crystal, method, remark, result
gas-phase reaction TiCp2Et2 → TiCp2Et + Et, r2SCAN-D4//PBE0-D3(BJ), -, bond dissociation enthalpy at 298 K 152.1 kJ/mol
gas-phase reaction LiMe → Li + Me, CCSD(T)//PBE0-D3(BJ), not checked against measurements, bond dissociation enthalpy at 298 K 199.8 kJ/mol
gas-phase reaction WCl5(NiPr2) → WCl5 + NiPr2, ωB97M(2)//PBE0-D3(BJ), not checked against measurements; spin-orbit coupling is treated only roughly, bond dissociation enthalpy at 298 K 199.4 kJ/mol
gas-phase reaction Ge(GeH3)Cl3 → GeCl3 + GeH3, ωB97M(2)//PBE0-D3(BJ), -, bond dissociation enthalpy at 298 K 286.9 kJ/mol
gas-phase reaction Ti(MeCp)H3 → Ti(MeCp)H2 + H, ωB97M-V//PBE0-D3(BJ), not checked against measurements, bond dissociation enthalpy at 298 K 230.3 kJ/mol; Gibbs energy of reaction at 298 K and 1 bar 191 kJ/mol; Gibbs energy of reaction at 500 K and 1 bar 163 kJ/mol; Gibbs energy of reaction at 700 K and 1 bar 135 kJ/mol
gas-phase reaction GaCl2(NHtBu) → GaCl2 + NHtBu, PBE0-D3(BJ), not checked against measurements, bond dissociation enthalpy at 298 K 323.0 kJ/mol; reaction entropy at 298 K and 1 bar 179 J/(mol K)
gas-phase reaction CrO → Cr + O, PBE0-D3(BJ), not checked against measurements, bond dissociation enthalpy at 298 K 401.0 kJ/mol; reaction entropy at 298 K and 1 bar 97 J/(mol K)
the gas-phase reaction GeFCl3 → GeFCl2 + Cl, PBE0-D3(BJ), -, bond dissociation enthalpy at 298 K 370.6 kJ/mol; reaction entropy at 298 K and 1 bar 150 J/(mol K)
the gas-phase reaction ZrEt(NMe2)3 → Zr(NMe2)3 + Et, CCSD(T)//PBE0-D3(BJ), not checked against measurements, bond dissociation enthalpy at 298 K 284.7 kJ/mol
gas-phase reaction MoOI4 → MoOI3 + I, ωB97M-V//PBE0-D3(BJ), spin-contaminated, bond dissociation enthalpy at 298 K 55.7 kJ/mol; Gibbs energy of reaction at 298 K and 1 bar 15 kJ/mol; Gibbs energy of reaction at 500 K and 1 bar -15 kJ/mol; Gibbs energy of reaction at 700 K and 1 bar -44 kJ/mol
gas-phase reaction Hf(NMe2)(OH)3 → Hf(OH)3 + NMe2, PBE0-D3(BJ), not checked against measurements, bond dissociation enthalpy at 298 K 359.4 kJ/mol; reaction entropy at 298 K and 1 bar 168 J/(mol K)
the gas-phase reaction Li(OiPr) → Li + OiPr, ωB97M-V//PBE0-D3(BJ), not checked against measurements, bond dissociation enthalpy at 298 K 382.1 kJ/mol; Gibbs energy of reaction at 298 K and 1 bar 347 kJ/mol; Gibbs energy of reaction at 500 K and 1 bar 322 kJ/mol; Gibbs energy of reaction at 700 K and 1 bar 298 kJ/mol
the gas-phase reaction ReF4 → ReF3 + F, PBE0-D3(BJ), -, bond dissociation enthalpy at 298 K 456.9 kJ/mol; reaction entropy at 298 K and 1 bar 135 J/(mol K)
gas-phase reaction WCl3(OH)3 → WCl3(OH)2 + OH, r2SCAN-D4//PBE0-D3(BJ), not checked against measurements, bond dissociation enthalpy at 298 K 315.3 kJ/mol
gas-phase reaction ZnCl(NHEt) → ZnCl + NHEt, PBE0-D3(BJ), not checked against measurements, bond dissociation enthalpy at 298 K 294.4 kJ/mol; reaction entropy at 298 K and 1 bar 154 J/(mol K)
gas-phase reaction GeF4(PH3) → GeF4 + PH3, ωB97M(2)//PBE0-D3(BJ), not checked against measurements, bond dissociation enthalpy at 298 K 5.7 kJ/mol